Computed values

- trigonal MoNbZrN₃ (P3̄m1): DFT-HSE06 electronic DOS in a window of about ±0.4 eV centered on the Fermi energy 0.328 states/eV per atom
- cubic Cr₄WTa (F4̄3m), neutral Cr-site vacancy, 24-atom supercell: r²SCAN+rVV10 electronic DOS in a window of about ±0.4 eV centered on the Fermi energy 0.971 states/eV per atom
- hexagonal GaHf₄GeC₂ (P6̄m2), substitutional Si on the C site, 1 in every 8 substituted: BEEF-vdW electronic DOS in a window of about ±0.4 eV centered on the Fermi energy 0.349 states/eV per atom
- rhombohedral WZr₂Hf₂C₅ (R3m): mBEEF electronic DOS in a window of about ±0.4 eV centered on the Fermi energy 0.202 states/eV per atom
- Ba2MgAu4Zn3 (P-4m2), neutral Zn vacancy (4-fold site), 30-atom cell: DFT-r2SCAN electronic DOS in a window of about ±0.4 eV centered on the Fermi energy 0.463 states/eV per atom
- tetragonal Al₃Pt₄Y₂Ge (P4̄m2), neutral Pt-site vacancy (site 1 of 3), 30-atom supercell: DFT-HSE06 electronic DOS in a window of about ±0.4 eV centered on the Fermi energy 0.363 states/eV per atom
- monoclinic ZnCu₃Au₄ (C2/m): DFT-HSE06 electronic DOS in a window of about ±0.4 eV centered on the Fermi energy 0.240 states/eV per atom
- Pd2Ni5 (R-3m): DFT-r2SCAN electronic DOS in a window of about ±0.4 eV centered on the Fermi energy 1.146 states/eV per atom, spin polarization near the Fermi level -72.31 %, maximum site-projected spin moment 0.835 μ_B
- Sc2Rh5CuB2 (P4/mbm), Ga substituting for B, 1 in 8: DFT-r2SCAN electronic DOS in a window of about ±0.4 eV centered on the Fermi energy 0.477 states/eV per atom
- tetragonal La₂SbSe (P4/mmm): DFT-PBEsol electronic DOS in a window of about ±0.4 eV centered on the Fermi energy 0.427 states/eV per atom
- HfTaAg (P4/nmm), Zr substituting for Ta, 1 in 8: DFT-r2SCAN electronic DOS in a window of about ±0.4 eV centered on the Fermi energy 0.797 states/eV per atom
- rhombohedral InAgSe₂ (R3̄m): SCAN electronic DOS in a window of about ±0.4 eV centered on the Fermi energy 0.298 states/eV per atom
- orthorhombic PdNiSr₆Ca₂ (Amm2): DFT-PBEsol electronic DOS in a window of about ±0.4 eV centered on the Fermi energy 0.717 states/eV per atom, Hill shear modulus 12.16 GPa, VRH Young's modulus 29.76 GPa, maximum zone-centre vibrational frequency of the computational cell 167.5 cm⁻¹, ΔH_mix relative to CaSr₃Pd (I4mm) and CaSr₃Ni (I4mm) 0.374 meV/atom, Poisson's ratio (Voigt–Reuss–Hill average) 0.224
- Ge3C2 (Imm2), neutral C vacancy (site 2 of 2), 30-atom cell: DFT-PBEsol (remark: doubtful: it relaxed to a cell whose proportions differ from the given one's by over 8%) electronic DOS in a window of about ±0.4 eV centered on the Fermi energy 0.160 states/eV per atom
- monoclinic SnRu₅Sc₆ (C2/m), substitutional Lu on the Sc site (9-fold site), 1 in every 12 substituted: r²SCAN+SOC electronic DOS in a window of about ±0.4 eV centered on the Fermi energy 0.407 states/eV per atom
- tetragonal BiIrBa₂N (P4/mmm): DFT-PBEsol electronic DOS in a window of about ±0.4 eV centered on the Fermi energy 0.420 states/eV per atom
- orthorhombic Pd₄CaSr₂Sb₃ (C222), substitutional In on the Pd site (site 2 of 3), 1 in every 12 substituted: DFT-PBEsol electronic DOS in a window of about ±0.4 eV centered on the Fermi energy 0.415 states/eV per atom
- orthorhombic PdPt₂Ta (Pmmn), substitutional Hf on the Ta site, 1 in every 8 substituted: DFT-HSE06 electronic DOS in a window of about ±0.4 eV centered on the Fermi energy 0.346 states/eV per atom
- rhombohedral NiRu₅ (R32), substitutional Co on the Ni site, 1 in every 4 substituted: DFT-r2SCAN electronic DOS in a window of about ±0.4 eV centered on the Fermi energy 0.953 states/eV per atom
- cubic Cu₃AsS₄ (P4̄3m): DFT (LDA) electronic DOS in a window of about ±0.4 eV centered on the Fermi energy 0.403 states/eV per atom
- hexagonal Rh₆MgSiAs₃ (P6̄m2), neutral Mg on the As site, 33-atom supercell: SG4 electronic DOS in a window of about ±0.4 eV centered on the Fermi energy 0.459 states/eV per atom
- tetragonal NiIr₃Sc₄ (I4/mmm), substitutional Ru on the Ir site (site 1 of 2), 1 in every 12 substituted: r²SCAN+rVV10 electronic DOS in a window of about ±0.4 eV centered on the Fermi energy 0.394 states/eV per atom
- monoclinic MnB₃ (C2/m): DFT-PBEsol electronic DOS in a window of about ±0.4 eV centered on the Fermi energy 0.350 states/eV per atom, spin polarization near the Fermi level -2.37 %, Hill shear modulus 165.4 GPa, VRH Young's modulus 414.1 GPa, maximum site-projected spin moment 0.843 μ_B, Poisson's ratio (Voigt–Reuss–Hill average) 0.252
- D022 Al₃Ta, substitutional Zr on the Ta site, x_Zr = 20%: TPSS electronic DOS in a window of about ±0.4 eV centered on the Fermi energy 0.224 states/eV per atom